Computed values

* CaZnSn (P6₃mc), (101̄0) slab, top layer ZnSn, then ZnSn: r2SCAN work function 4.6 eV
* YPd (Cmcm), (1 1 0) slab, top layer Pd, then Y: r2SCAN work function 3.9 eV
* Ni₂Ge (P6₃/mmc), (0001) slab, top layer half a layer of Ni, then NiGe: r2SCAN work function 4.4 eV
* NpPd₂Si₂ (I4/mmm), (1 0 1) slab, top layer Np, then Pd: r2SCAN work function 2.4 eV